First-principles data

Q: What does LC-ωPBE+SOC give for barium gold phosphide (Ba2AuP) (R3m)?
A: The elastic stiffness constant C33 is 39.89 GPa, the elastic stiffness constant C44 is 11.86 GPa, the polycrystalline Poisson's ratio ν (Hill average) is 0.274, the longitudinal wave velocity of the polycrystalline aggregate is 2.777 km s⁻¹, the transverse acoustic velocity v_T in polycrystalline form is 1.550 km s⁻¹ and the θ_D from elastic constants is 153.3 K.

Q: What does DFT (LDA) give for NbZn2Co (P4/mmm)?
A: The volume per atom is 13.2 Å3/atom.

Task: estimate the PET-OMat-S (machine-learned potential) result for SrCrFeP2 (I-4m2).
Answer: volume per atom 17.5 Å3/atom

Task: estimate the SCAN result for the Sc-Ir-Zn compound Sc3IrZn2 (I4/mmm) (I4/mmm order with 67% unlike pairs).
Answer: calculated band gap 0.00 eV

Task: estimate the MACE-MPA-0 (machine-learned potential) result for Mg5Zr4 (I4/mmm) (-2% biaxial strain in the (110) plane).
Answer: strain energy per atom 4.775 meV/atom and average in-plane stress (tensile positive) -1.766 GPa

Q: What does PBEsol+D3(BJ) give for C5H5ClIAs (P21/m) (at 1 GPa)?
A: The calculated lowest direct band-gap energy E_dir is 2.439 eV.

Task: estimate the rVV10 result for C18H10F2N2S4 (P-1).
Answer: formation energy per atom -0.13 eV atom⁻¹

Q: What does DFT (LDA) give for cobalt nickel ruthenium silicide (CoNi4Ru2Si4) (P3m1) (remark: doubtful: it includes the strain energy of another functional's geometry)?
A: The formation energy per atom is -0.44 eV atom⁻¹.

Task: estimate the DFT (r2SCAN) result for Rb5AgO2S (P4/mmm).
Answer: formation energy per atom -1.10 eV atom⁻¹

Task: estimate the r2SCAN+D3(BJ) result for C5H10CdN4O4S2 (P212121) (at 2 GPa) (remark: without LO-TO splitting).
Answer: highest optical phonon frequency at Γ 3576 cm-1

Q: What does HSEsol give for the Sc-Rh-Zn-Sn compound Sc2Rh4ZnSn (R-3m)?
A: The mean density of states in a window of roughly ±0.2 eV centred on E_F is 0.113 states/eV per atom.

Task: estimate the DFT-PBEsol result for NpAlGa (P3m1).
Answer: volume per atom 17.9 Å3/atom

Q: What does GLLB-SC give for a two-dimensional structure of PbFBr (on the lattice of PbFI)?
A: The electron band mass is 0.53 m_0.

Q: What does DFT (r2SCAN) give for V2MoCrN4 (P-6m2)?
A: The volume per atom is 8.8 Å3/atom.

Q: What does MVS give for beryllium cadmium mercury selenide (BeCdHgSe3) (P3m1) (+1% biaxial strain in the (0001) plane)?
A: The electron band mass is 0.16 m_0.

Task: estimate the DFT (r2SCAN) result for Ta5Nb3 (P4/mmm) (+0.75% biaxial strain in the (001) plane).
Answer: mean density of states in a window of roughly ±0.2 eV centred on E_F 1.399 states/eV per atom and average in-plane stress (tensile positive) 2.104 GPa

Task: estimate the PBEsol+DMFT result for 1T-palladium diselenide (P-3m1) (-1% uniaxial strain along [1-100]).
Answer: maximum PM-phase persistent d-shell moment 0.040 μ_B, max. instantaneous d moment 0.961 μ_B and quasiparticle mass renormalisation 1.034

Task: estimate the DFT (r2SCAN) result for calcium rhodium oxide (Ca2RhO4) (I4/mmm) (remark: doubtful: two programs disagree under PBEsol).
Answer: unit cell dimension a 3.822 Å and mean bond length between the Rh site and its 6 nearest neighbours 1.949 Å

Q: What does DFT (r2SCAN) give for sodium lithium selenide (NaLi5Se6) (R32)?
A: The mass density is 3.638 g/cm³, the mean nearest-neighbour distance is 2.685 Å, the unit cell dimension a is 7.202 Å, the lattice parameter c is 16.21 Å and the d_avg (Se site to first-shell neighbours) is 2.657 Å.

Task: estimate the SOGGA result for the Ir-Ni-Cu-Au compound IrNi5CuAu (Immm).
Answer: mean density of states in a window of roughly ±0.2 eV centred on E_F 1.486 states/eV per atom, spin polarization around the Fermi energy -29.55 % and highest spin moment of any atom 0.312 μ_B

Q: What does LDA+U give for Ba3FeSn2O9 (P-3m1) (at 2.5 GPa)?
A: The total magnetic moment per atom is 0.27 Bohr magnetons per atom.

Q: What does vdW-DF2 give for cesium rubidium tin iodide (CsRbSnI6) (P42/mmc)?
A: The formation energy per atom is -1.19 eV atom⁻¹.

Task: estimate the rMS-RPBEl result for TaTi2Se4Te2 (P3m1) (-1% biaxial strain in the (0001) plane) (remark: doubtful: the average over energy may be far from the value at the Fermi level itself, and can even change the other way).
Answer: mean density of states in a window of roughly ±0.2 eV centred on E_F 0.709 states/eV per atom

Q: What does DFT (r2SCAN) give for the Nb-Pt compound NbPt (P4/nmm)?
A: The formation energy per atom is -0.61 eV atom⁻¹.

Q: What does DFT (r2SCAN) give for sodium bismuth silver chloride (NaBiAg2Cl6) (R3) (at 6 GPa) (remark: doubtful)?
A: The hole eff. mass (directional harmonic avg.) is 5.096 m_0.

Task: estimate the hybrid DFT (HSE06) result for double perovskite Ca2LaNbO6.
Answer: calculated lowest direct band-gap energy E_dir 5.060 eV

Q: What does sX-LDA give for C10H8Br2Cl2N2Pd (P-1) (at 1 GPa) (remark: doubtful)?
A: The electron band mass is 4.85 m_0.

Task: estimate the DFT-PBEsol result for ZnPb4S4Se (P1) (remark: doubtful).
Answer: electron band mass 0.23 m_0

Q: What does PBEsol+D3 give for calcium fluoride (P63/mmc)?
A: The calculated lowest direct band-gap energy E_dir is 6.068 eV.
Experimentally, CaF2 (fluorite, Fm-3m) has a smallest direct gap of 11.7 eV (single crystal, Γ15-Γ1 interband transition, above exciton peak, reflection spectra).

Task: estimate the WC result for copper(II) sulfide (C2/m).
Answer: mean density of states in a window of roughly ±0.2 eV centred on E_F 0.356 states/eV per atom and ⟨v_F⟩ 4.902 10⁵ m/s

Q: What does PBEsol+U give for lanthanum nickel sulfide (LaNi2S4) (I41/a) (no spin) (remark: doubtful: it includes the strain energy of another functional's geometry)?
A: The energy with respect to the ferromagnetically initialized state is 2.90 meV per Ni atom.

Task: estimate the DFT-PBEsol result for cadmium magnesium selenide (CdMg3Se4) (Pmm2).
Answer: strong optical absorption onset E_onset at 10 μm⁻¹ 3.123 eV, reflectance at 589 nm 21.45 %, RI at 589 nm 2.709, imaginary part of the refractive index at 589 nm 0.199, RI at 193 nm 2.267 and imaginary part of the refractive index at 193 nm 1.657